Simulation summary

K2PdCl2F4 (space group I4/mmm) / r²SCAN / electron density of states mass: 1.0 m_e / effective density of conduction states at 300 K: 2.6e+19 per cm³ / distance to the next conduction band: 0.88 eV / hole mass: 3.3 m_e / hole density of states mass: 6.1 m_e / effective density of valence states at 300 K: 3.8e+20 per cm³
C14H11NO3 (space group P21, no. 4) / r2SCAN+rVV10 / nearest neighbours (C–H): 1.08 Å / nearest neighbours (O–N): 1.22 Å / nearest neighbours (C–C): 1.39 Å / nearest neighbours (C–O): 1.39 Å
Sr2Ir (space group Fm-3m, no. 225) / r²SCAN / permittivity at 633 nm (ε1): -2.8 / permittivity at 633 nm (ε2): 9.9
Sc4Ru3Sn (space group R-3m, no. 166) / r²SCAN / resistivity times mean free path along worst axis: 18.9 ×10⁻¹⁶ Ω m²
AgInGeO4 (space group I-4) / r²SCAN / formation energy: -1.36 eV per atom
AuHfN (space group I4/mmm, no. 139) / r²SCAN / formation energy: -1.23 eV per atom
D019 Mn3Ga (space group P63/mmc) / r²SCAN / shear modulus: 61.6 GPa / Young's modulus: 149 GPa / Poisson ratio: 0.21 / density: 6.70 g/cm³ / hydrostatic bulk modulus: 85.5 GPa / universal anisotropy index: 0.07 [measured: Mn3Ga (tetragonal, I4/mmm): density 7184 kg/m³ (300 K, from X-ray cell)]
RbNp(PO4)2 (space group P-3, no. 147) / r²SCAN / mean electron effective mass: 25.00 electron masses
Na4Np3PuTe8 (space group R-3m, no. 166) / r2SCAN+rVV10 / energy above hull: 0.0 meV/atom / cohesive energy: 4.04 eV/atom / density: 6.58 g/cm³
Hf2Cu2Ga (space group P4/mbm, no. 127) / r²SCAN / mean Bader charge (Hf): 1.50 e / mean Bader charge (Cu): -1.21 e / mean Bader charge (Ga): -0.60 e
Li2MnF4 (space group P4322, no. 95) / HSE / calculated least direct gap: 5.38 eV
LaMgPt2Si2 (space group P-3m1, no. 164) / r²SCAN / unscreened plasma energy of free electrons: 5.12 eV / least unscreened plasma energy over polarisations: 3.38 eV / lowest plasmon: 15.05 eV / sunlight absorbed by an opaque piece: 44 % / daylight through a 10 nm film: 36 % / width of hyperbolic range: 0.00 eV
Cs2OsCl4F2 (space group I4/mmm) / r2SCAN+rVV10 / distance to the next valence band of its spin: 0.49 eV
CsNaPb2Cl6 (space group R3, no. 146) / r2SCAN+rVV10 / electron density of states mass: 2.7 m_e / effective density of conduction states at 300 K: 1.1e+20 per cm³ / distance to the next conduction band: 0.01 eV / hole mass: 0.61 m_e / hole density of states mass: 0.58 m_e / effective density of valence states at 300 K: 1.1e+19 per cm³
orthorhombic bismuth titanate (space group Aea2, no. 41) / r²SCAN / mean electron effective mass: 1.40 electron masses
LiCuUS4 (space group Imm2) / r²SCAN / formation energy: -1.14 eV per atom
Ba6Al5N (space group R-3c, no. 167) / r²SCAN / formation energy: -0.40 eV per atom
SiP4H8 (space group P21/c) / r2SCAN+rVV10 / calculated band gap: 3.60 eV
Mg2ZnSn2 (space group Ibam, no. 72) / r²SCAN / colour CIELAB (L*): 84 / colour CIELAB (a*): -4 / colour CIELAB (b*): -6 / colour CIELAB (C*): 7
AgRuH2Cl8 (space group P-1, no. 2) / r2SCAN+rVV10 / mean electron effective mass: 3.90 electron masses
La4YCu5 (space group P4/mmm, no. 123) / r²SCAN / mean Bader basin volume (La): 24.1 Å³ / mean Bader basin volume (Y): 16.8 Å³ / mean Bader basin volume (Cu): 24.4 Å³
Rb3Np3TiS8 (space group R-3m) / r2SCAN+rVV10 / volume: 28.5 Å³ per atom
V2Co3Ru (space group Cmmm) / r²SCAN / quadrupole coupling size (Ru): 9.77 MHz / highest NQR line (Ru): 2.77 MHz
RhPd2Sn4 (space group C2/m, no. 12) / r²SCAN / reflectance (450 nm): 54 % / reflectance (550 nm): 54 % / reflectance (633 nm): 59 % / reflectance (650 nm): 60 %
Fe2GeO5 (space group P-1, no. 2) / r2SCAN+U / mean electron effective mass: 3.40 electron masses
Ba2Sr2As2O (space group I4/mmm) / r2SCAN+rVV10 / quadrupole coupling size (Sr): 89.1 MHz / highest NQR line (Sr): 14.8 MHz / field gradient Vzz (As): -2.82 ×10²¹ V/m² / field gradient's asymmetry (As): 0.00 / quadrupole coupling size (As): 21.2 MHz / highest NQR line (As): 10.6 MHz
Na2CeN2 (space group P-3m1, no. 164) / r2SCAN with spin–orbit coupling / valence spin splitting: 0.00 meV / valence spin splitting coefficient α: 0.00 eV Å / conduction spin splitting: 0.00 meV / conduction spin splitting coefficient α: 0.00 eV Å
Rh2GaAs (space group P21/c) / r²SCAN / nearest neighbours (Rh–As): 2.42 Å / nearest neighbours (Rh–Ga): 2.51 Å
Sr4AgAuN2 (space group Amm2) / r²SCAN / field gradient Vzz (Ag): 4.54 ×10²¹ V/m² / field gradient's asymmetry (Ag): 0.84
DyTmAg2Te4 (space group Cmm2, no. 35) / r2SCAN+rVV10 / electron density of states mass: 0.97 m_e / effective density of conduction states at 300 K: 2.4e+19 per cm³ / distance to the next conduction band: 0.08 eV / hole mass: 0.43 m_e / hole density of states mass: 0.42 m_e / effective density of valence states at 300 K: 6.8e+18 per cm³
Co2AlSi (space group Fm-3m) / r²SCAN / volume: 10.8 Å³ per atom
cadmium selenide (space group Pm-3n, no. 223) / r2SCAN+rVV10 / nearest neighbours (Cd–Se): 2.66 Å